First-principles data

DFT (r2SCAN) gives tetragonal Pt4MgBa2Sb3 (#115) a resistivity times mean free path along worst axis of 33.8 ×10⁻¹⁶ Ω m².

DFT (r2SCAN) gives monoclinic Zn5Ni2Sr5 (#12) a resistivity times mean free path along worst axis of 24.6 ×10⁻¹⁶ Ω m².

DFT (r2SCAN) predicts that monoclinic BiCoSc3 (#11) has a resistivity times mean free path along worst axis of 64.9 ×10⁻¹⁶ Ω m².

DFT (r2SCAN) gives orthorhombic Al7Cu5Mg (#44) a resistivity times mean free path along worst axis of 16.2 ×10⁻¹⁶ Ω m².